Computed values

DFT-LDA predicts that WAs (#109) has a lowest optical phonon at the zone centre (negative if imaginary) of 104.1 cm⁻¹.
GGA-PBEsol gives Na4AgF3Br2 (Immm) a lowest optical phonon at the zone centre (negative if imaginary) of -96.89 cm⁻¹ and a mean electronic relative permittivity of 2.822.
GGA-PBEsol predicts that Fe2Ni (Fm-3m) has a lowest optical phonon at the zone centre (negative if imaginary) of 197.7 cm⁻¹.
PET-OMat-S+D3(BJ) (machine-learned potential) predicts that Cd2HgS3 (I-4m2) (+2% biaxial strain in the (001) plane, other dimensions held) has a lowest optical phonon at the zone centre (negative if imaginary) of 33.88 cm⁻¹.
SevenNet-0 (machine-learned potential) predicts that PbZn4S5 (#160) has a lowest optical phonon at the zone centre (negative if imaginary) of -25.56 cm⁻¹.
non-SCC DFTB (tight binding) gives α-quartz SiO2 (#154) (+3% [1-100] uniaxial strain, lateral dimensions fixed) a lowest optical phonon at the zone centre (negative if imaginary) of 98.60 cm⁻¹.
MACE-MPA-0 (machine-learned potential) predicts that CoPd2Fe (Cm) has a lowest optical phonon at the zone centre (negative if imaginary) of 94.08 cm⁻¹.
SevenNet-0 (machine-learned potential) predicts that HfMo2Cr (#10) (remark: doubtful: it relaxed to a cell whose proportions differ from the given one's by over 8%) has a lowest optical phonon at the zone centre (negative if imaginary) of 78.26 cm⁻¹.